First-principles data

Crystal	System	Theory	Remark	Result
surface reaction Ni(CO)2_ads → Ni(CO)_ads + CO_ads at the Al/Ni-terminated (110) surface of NiAl	-	RPBE//rev-vdW-DF2	this method puts whole depositions too far uphill	reaction energy (each species adsorbed separately) 0.28 eV
reaction Rh(chd)* → Rh(cyclo[CH2CHCHCHCHCH])* + H* on Rh(211)	chd: 1,3-cyclohexadiene	RPBE//rev-vdW-DF2	this method puts whole depositions too far uphill	reaction energy (each species adsorbed separately) -0.31 eV
bond scission of adsorbed SiICH2CHCH2 that gives CH2CHCH2* and SiI* on the Si-terminated (111) surface of NiSi2	-	RPBE//rev-vdW-DF2	not checked against measurements	reaction energy (each species adsorbed separately) 0.30 eV
amorphous HfO2 with 6.7 OH per nm²	reaction MoO2Cl2 → MoO2Cl* + Cl* at a full inhibitor layer of aniline (bound by aniline + OH* → C6H6N* + H2O; 4.2 per nm²), 1.19 nm² cell	rev-vdW-DF2//r²SCAN+rVV10	not checked against measurements; in the adsorbed product the ligand only bridges to the surface; one patch of a glass that a learned potential made	reaction energy (from the separated reactants to the adsorbed products) 0.57 eV
formation of MoO(NH)(OH)Cl* and Cl* from MoO(NH)(OH)Cl2* on the Mo/N-terminated β-Mo2N(001) slab	-	rev-vdW-DF2	this method puts whole depositions too far uphill	reaction energy (each species adsorbed separately) -0.91 eV
the reaction CHOH* → HCO* + H* on Mo(111)	-	rev-vdW-DF2	not checked against measurements	reaction energy (each species adsorbed separately) -0.85 eV
bare Ru(0001) slab	reaction HfCp(NMe2)3 → C11H22HfN3* + H* (by C-H scission; HfCp(NMe2)3 = (cyclopentadienyl)tris(dimethylamido)hafnium) at a full inhibitor layer of methanesulfonic acid (bound by MeSO3H → CH3SO3* + ½ H2; 5.7 per nm²), less one molecule per cell,, 1.57 nm² cell	r²SCAN+rVV10	not checked against measurements; a product has no bond to the surface, and might desorb; the inhibitors move aside, over an unknown barrier	reaction energy (from the separated reactants to the adsorbed products) -0.66 eV
mono-F-terminated Si(100)-(2×1) (one F bonded to each dimer atom)	etch step (*Ge)(*Si)SiF2 → the surface without it + SiF2(g) (SiF2 leaving; once the site has reacted with 1 F2; Ge in place of one of the site's Si neighbours), 1.18 nm² cell	HSE06-D3(BJ)//r²SCAN+rVV10	r2SCAN+rVV10 missed its lab check on desorption	reaction energy (to the separated products) 3.12 eV; desorption energy of the gaseous product 0.43 eV